{"compound": "MnAs2", "space_group": "Pnnm", "method": "PBEsol", "net spin moment [μB/atom]": 0.33}
{"compound": "FeBe3", "space_group": "P4/mmm", "system": "uniaxially strained by -0.8% along [110]", "method": "r2SCAN-L", "remark": "not the ground state; doubtful: it relaxed to a cell whose proportions differ from the given one's by over 8%", "net spin moment [μB/atom]": 0.00}
{"compound": "Ru6GeSi2", "space_group": "P-62m", "system": "on the lattice of Pd6GeSi2", "method": "HISS", "remark": "doubtful: the cell isn't fully relaxed", "net spin moment [μB/atom]": 0.51}
{"compound": "Ba2CaRuSe6", "space_group": "I4/m", "method": "HSE06", "net spin moment [μB/atom]": 0.00}
{"compound": "FeRu2Al", "space_group": "R-3m", "method": "PBEsol", "net spin moment [μB/atom]": 0.00}
{"compound": "CsCl-type CoSi", "space_group": "Pm-3m", "system": "+1% uniaxial strain along [001], other dimensions held", "method": "r2SCAN", "net spin moment [μB/atom]": 0.47}
{"compound": "CoPtNi4", "space_group": "P2/m", "method": "HSE06", "remark": "doubtful: it relaxed to a cell whose proportions differ from the given one's by over 8%", "net spin moment [μB/atom]": 0.98}
{"compound": "Cu2NiSiSe4", "space_group": "Fmm2", "method": "OFR2", "net spin moment [μB/atom]": 0.00}
{"compound": "Co2AlSi", "space_group": "Immm", "method": "PBEsol", "net spin moment [μB/atom]": 0.28}
{"compound": "L10 manganese aluminum", "system": "-1.6% biaxial strain parallel to (110)", "method": "r2SCAN", "net spin moment [μB/atom]": 1.33}
{"compound": "MnRuAuAl", "space_group": "F-43m", "method": "AM05", "net spin moment [μB/atom]": 1.04}
{"compound": "BaCrNiAs2", "space_group": "I-4m2", "system": "+3.6% biaxial strain in the (100) plane", "method": "PBEsol", "net spin moment [μB/atom]": 0.40}
{"compound": "Co3Nb2O8", "space_group": "P-1", "method": "BEEF-vdW", "net spin moment [μB/atom]": 0.69}
{"compound": "TiNiIrSn", "space_group": "I-4m2", "method": "r2SCAN+rVV10", "net spin moment [μB/atom]": 0.26}
{"compound": "Mn2FeSi", "space_group": "P4/mmm", "method": "PBEsol", "net spin moment [μB/atom]": 0.75}
{"compound": "ScTa2Fe3", "space_group": "P4/mmm", "method": "LDA", "net spin moment [μB/atom]": 0.16}
{"compound": "PdNiF6", "space_group": "R-3", "method": "revTPSS", "net spin moment [μB/atom]": 0.25, "lab value": "saturation moment per atom = 0.177 μB (LiSbF6 type, 4.2 K, magnetization vs 1/H)"}
{"compound": "MgNiO2", "space_group": "I4_1/amd", "system": "+2% biaxial strain parallel to (001)", "method": "r2SCAN", "remark": "not the ground state", "net spin moment [μB/atom]": 0.50}
{"compound": "L10 IrMn", "space_group": "P4/mmm", "system": "uniaxially strained by +2.25% along [001], zero transverse strain", "method": "PBEsol+SOC", "net spin moment [μB/atom]": 0.00}
{"compound": "TiFe2Co2Au", "space_group": "Imm2", "system": "under biaxial strain of +2% in the (001) plane, other dimensions fixed", "method": "rev-vdW-DF2", "remark": "doubtful", "net spin moment [μB/atom]": 1.09}
{"compound": "SrRhO3", "space_group": "Imma", "method": "r2SCAN", "net spin moment [μB/atom]": 0.20}
{"compound": "TaV2MoO6", "space_group": "R3", "system": "pressure: 5 GPa", "method": "WC", "remark": "doubtful", "net spin moment [μB/atom]": 0.30}
{"compound": "Sr2Fe2OS2Cl2", "space_group": "I4/mmm", "system": "+2% uniaxial strain along [001]", "method": "v2-sregTM", "net spin moment [μB/atom]": 0.89}
{"compound": "YScCuNi", "space_group": "F-43m", "system": "on the lattice of YScIrNi", "method": "HSE06", "net spin moment [μB/atom]": 0.01}